Calculated properties

We ran GGA-PBEsol on the Pt-Hf compound PtHf (space group P4/mmm) and found that its electronic DOS in a window of about ±0.4 eV centered on the Fermi energy is 0.881 states/eV per atom.
When potassium lead titanium oxide (K2PbTiO4) (space group I-4m2) is calculated with MACE-MPA-0 (machine-learned potential), the E_f is -1.8 eV per atom.